Simulation summary

the aqueous cleavage of the Si-P bond of SiH2(OH)-PH2 (a cluster model of phosphorus-doped silicon) by HF with H3O⁺ (microsolvated by 3 additional H2O, c(preassociated etchant) = 1 mol/L, associative path) was studied in LC-ωPBE-D3(BJ)/SMD//B3LYP-D4 (remark: this method missed its lab check), where its Gibbs energy of the fourth transition state relative to the separated reactants (Si-P breaks, Si-O breaks and H transfer, 25 °C) equals -4.5 kJ/mol and its Gibbs free energy of the product complex relative to the separated reactants at 25 °C equals -62.3 kJ mol⁻¹.

the aqueous cleavage of the Si-O bond of SiF3-OSi(NH2)3 (a cluster model of silicon oxynitride) by H3PO4 (3 further explicit waters, etchant at 1 mol/L, associative path) was studied in ωB97M-V/C-PCM//B3LYP-D4 (remark: this method missed its lab check), where its relative Gibbs energy of TS4 (hydrogen transfer, 25 °C, separated reactants taken as zero) equals -1.8 kJ mol⁻¹, its ΔG(separated reactants → adduct Int4) at 25 °C equals -12.3 kJ mol⁻¹, its free energy of TS5 (Si-O bond breaking) at 25 °C with respect to the separated reactants equals -4.3 kJ mol⁻¹ and its Gibbs free energy of the product complex relative to the separated reactants at 25 °C equals -15.5 kJ mol⁻¹.

H2F3⁻-mediated Si–N bond breaking in the Si(NH2)(OH)2-N(SiH3)2 cluster model of silicon nitride in water (with 3 extra explicit water molecules and 1 M etchant, via an associative route) was studied in ωB97M-V/C-PCM//B3LYP-D4 (remark: this method missed its lab check; in ωB97M-V/SMD it lies below a neighboring minimum, so is no barrier from that side), where its ΔG(TS4) vs. separated reactants (Si–N cleavage, 25 °C) equals -16.2 kJ mol⁻¹.

Within ωB97M-V/SMD//B3LYP-D4, the aqueous cleavage of the Ti-N bond of Ti(OH)3-NHTi(OH)3 (a cluster model of the oxidised surface of a nitride of Ti) by HO2⁻ (keeping its O-O bond) (3 further explicit waters, etchant at 1 mol/L, a path on which the metal first binds the new group) (remark: this method missed its lab check; includes the metal's uptake of water; the metal may hold too few waters; forms with a further bridge, which can be much lower, were left out) is found to have a ΔG(TS4) vs. separated reactants (Ti–N cleavage, 25 °C) of -83.3 kJ mol⁻¹ and a Gibbs free energy of the product complex relative to the separated reactants at 25 °C of -159.3 kJ mol⁻¹.

the aqueous cleavage of the Si-N bond of Si(NH2)2F-N(SiH3)2 (a cluster model of silicon nitride) by H3PO4 with H3O⁺ (3 further explicit waters, etchant at 1 mol/L, its parts already together, associative path) was studied in ωB97M-V/C-PCM//B3LYP-D4 (remark: this method missed its lab check; in ωB97M-V/SMD it lies below a neighboring minimum, so is no barrier from that side), where its relative Gibbs energy of TS4 (hydrogen transfer, 25 °C, separated reactants taken as zero) equals -85.8 kJ mol⁻¹.

Within r2SCAN-D4/SMD//B3LYP-D4, the wet-etch step in which HF in water breaks the Si-N bond of the SiCN cluster model SiF3-NHSi(CH3)3 (with 3 extra explicit water molecules and 1 M etchant, via an associative route) (remark: this method missed its lab check) is found to have a ΔG‡ of TS4 measured from the separated reactants at 25 °C (Si–N scission and H transfer) of 5.7 kJ mol⁻¹ and a Gibbs free energy of the product complex relative to the separated reactants at 25 °C of -78.3 kJ mol⁻¹.

Within ωB97M-V/SMD//B3LYP-D4, the aqueous cleavage of the Si-O bond of Si(C6H5)(OH)2-OSiH3 (a cluster model of a low-k film or a silane's monolayer) by HF with H3O⁺ (microsolvated by 3 additional H2O, c(preassociated etchant) = 1 mol/L, associative path) (remark: this method missed its lab check; in ωB97M-V/SMD it lies below a neighboring minimum, so is no barrier from that side) is found to have a ΔG(TS4) vs. separated reactants (Si–O cleavage, 25 °C) of 33.5 kJ mol⁻¹.

F⁻-induced Si–N bond scission in SiF3-N(SiH3)2 (a cluster representing silicon nitride) in water (with 6 extra explicit water molecules and 1 M etchant, via an associative route) was studied in LC-ωPBE-D3(BJ)/SMD//B3LYP-D4 (remark: this method missed its lab check), where its ΔG(TS4) vs. separated reactants (Si–N cleavage, 25 °C) equals -30.0 kJ mol⁻¹ and its Gibbs free energy of the product complex relative to the separated reactants at 25 °C equals -56.0 kJ mol⁻¹.

Within PBE0-D3(BJ)/SMD//B3LYP-D4, the reaction of the OH⁻ anion with SiF3–N(CH3)2 (model compound for SiCN) that cleaves the Si–N linkage in water (with 3 extra explicit water molecules and 1 M etchant, via an associative route) (remark: this method missed its lab check; no saddle was found, so a constrained structure stands in for it) is found to have a ΔG(TS4) vs. separated reactants (Si–N cleavage, 25 °C) of -54.1 kJ mol⁻¹.

the cleavage of the Ge–O bond by HF in water for the Ge(OH)F2-OSiH3 cluster model of oxidized SiGe (with 3 extra explicit water molecules and 1 M etchant, via an associative route) was studied in PBE0-D3(BJ)/SMD//B3LYP-D4 (remark: this method missed its lab check), where its ΔG(TS4) vs. separated reactants (Ge–O cleavage, 25 °C) equals 17.6 kJ mol⁻¹ and its Gibbs free energy of the product complex relative to the separated reactants at 25 °C equals -5.4 kJ mol⁻¹.

Within LC-ωPBE-D3(BJ)/SMD//B3LYP-D4, the wet-etch step in which H3PO4 in water breaks the Si-N bond of the SiCN cluster model SiF3-N(CH3)SiH3 (with 3 extra explicit water molecules and 1 M etchant, via an associative route) (remark: this method missed its lab check; no saddle was found, so a constrained structure stands in for it) is found to have a ΔG‡ of TS4 measured from the separated reactants at 25 °C (Si–N scission and H transfer) of 8.2 kJ mol⁻¹.

the aqueous cleavage of the Si-O bond of Si(CH2CH2CF3)(OH)2-OSiH3 (a cluster model of a low-k film or a silane's monolayer) by HF with H3O⁺ (microsolvated by 3 additional H2O, c(preassociated etchant) = 1 mol/L, associative path) was studied in PBE0-D3(BJ)/SMD//B3LYP-D4 (remark: this method missed its lab check), where its ΔG(TS4) vs. separated reactants (Si–O cleavage, 25 °C) equals 53.9 kJ mol⁻¹ and its Gibbs free energy of the product complex relative to the separated reactants at 25 °C equals 20.0 kJ mol⁻¹.